DFT results

PBEsol run on MgPt2Zn (P4/mmm, tetragonal) finished: lowest optical phonon at the zone centre (negative if imaginary) = 113.7 cm⁻¹, resistivity from phonons at 300 K (in the basal plane) = 4.704 μΩ cm, resistivity from phonons at 300 K (along c) = 2.959 μΩ cm, electron-phonon coupling constant λ = 0.146, electrons' mean free path at 300 K = 32.91 nm
SevenNet-0 (machine-learned potential) run on Sc2HfTe4 (Cmmm), +2% biaxial strain in the (001) plane finished: lowest optical phonon at the zone centre (negative if imaginary) = -39.43 cm⁻¹
GFN1-xTB (tight binding) run on 2H-NbSe2 (P63/mmc), +4.5% biaxial strain in the (0001) plane finished: lowest optical phonon at the zone centre (negative if imaginary) = -48.00 cm⁻¹
MACE-MPA-0 (machine-learned potential) run on Pd6Te3Se (R3, rhombohedral) finished: lowest optical phonon at the zone centre (negative if imaginary) = 58.66 cm⁻¹
r2SCAN run on Hg3SSe2 (C2/c) finished: lowest optical phonon at the zone centre (negative if imaginary) = 20.08 cm⁻¹
rVV10 run on 1T-NbTe2 (P-3m1), +0.75% uniaxial strain along [11-20] finished: lowest optical phonon at the zone centre (negative if imaginary) = 103.3 cm⁻¹
PBEsol run on CoCuSn4 (P4/mmm) finished: lowest optical phonon at the zone centre (negative if imaginary) = 64.23 cm⁻¹
PET-MAD-S 1.6 (machine-learned potential) run on Nb2Ta2CN3 (P3m1, trigonal) finished: lowest optical phonon at the zone centre (negative if imaginary) = 95.70 cm⁻¹
SevenNet-l3i5 (machine-learned potential) run on W2Ti2Ge3Si5 (P4mm, tetragonal) finished: lowest optical phonon at the zone centre (negative if imaginary) = 64.63 cm⁻¹
r2SCAN run on TaAu (Cmcm, orthorhombic), with the lattice vectors of TaPt finished: lowest optical phonon at the zone centre (negative if imaginary) = 64.71 cm⁻¹
r2SCAN run on Zr3FeRh2 (P4/mmm, tetragonal) finished: lowest optical phonon at the zone centre (negative if imaginary) = 69.88 cm⁻¹
PET-MAD-S 1.6 (machine-learned potential) run on MoAs2 (C2/m, monoclinic), +4.5% shear, axes [001] and [010] finished: lowest optical phonon at the zone centre (negative if imaginary) = 134.0 cm⁻¹